{"formula": "Hf2Zr3O10", "sg": "C2/m", "case": "+1.5% shear strain between [001] and [010]", "xc": "GGA-PBEsol", "E_strained − E_unstrained [meV per atom]": 0.521, "τ_shear [GPa]": 1.049}
{"formula": "sodium bifluoride (NaHF₂)", "sg": "R3̄m", "case": "ε_[0001] = -2.4%, uniaxial", "xc": "MACE-MPA-0 (machine-learned potential)", "E_strained − E_unstrained [meV per atom]": 1.788, "tension-positive uniaxial stress [GPa]": -1.799}
{"formula": "Ni₅Fe₂", "sg": "R3̄m", "case": "ε_biax = -0.75% in the (112̄0) plane", "xc": "MACE-MPA-0 (machine-learned potential)", "E_strained − E_unstrained [meV per atom]": 1.450, "mean in-plane normal stress in the tension-positive convention [GPa]": -2.752}
{"formula": "Al₂Li₂SiGe₃O₁₂", "sg": "P1", "case": "ε_[100] = +0.8%, uniaxial", "xc": "rigid-ion Morse (force field)", "E_strained − E_unstrained [meV per atom]": 0.306, "tension-positive uniaxial stress [GPa]": 1.162}